Simulation summary

Q: What does DFT (PBEsol) give for an ultrathin sheet of lead monoselenide?
A: The E_vac − E_VBM is 4.42 eV.

Q: What does PBE+D4 give for an ultrathin sheet of lithium bromide (biaxial in-plane strain ε = +0.8%) (remark: without LO-TO splitting)?
A: The highest optical phonon frequency at Γ is 320 cm^-1.

Task: estimate the DFT (PBEsol) result for Sn₂PbBaO₆ (Amm2, orthorhombic) ((001) in-plane biaxial strain of +0.5%).
Answer: lowest ω_opt(Γ) (< 0 if imaginary) -38.39 cm^-1

Q: What does DFT (PBEsol) give for TiOHCl (Pmm2) (-0.8% biaxial strain in the (001) plane)?
A: The a-axis length is 2.940 Å, the unit-cell edge length b is 2.964 Å, the c-axis length is 5.454 Å, the density ρ is 3.505 g/cm³, the mean nearest-neighbour distance is 1.639 Å and the minimum first-shell distance around H is 0.995 Å.